Simulation summary

- InMnPt₆ (space group #225): r²SCAN Mn 3d orbital occupancy per atom 5.4, band center ε_3d − EF of occupied Mn states -2.86 eV, Pt 5d orbital occupancy per atom 9.0, band center ε_5d − EF of occupied Pt states -3.26 eV, In 5s orbital occupancy per atom 1.1, band center ε_5s − EF of occupied In states -6.74 eV
- S₄SbTl₃ (space group #2): r2SCAN+rVV10 S 3p orbital occupancy per atom 4.6, occupied S 3p band center relative to the valence band maximum -2.09 eV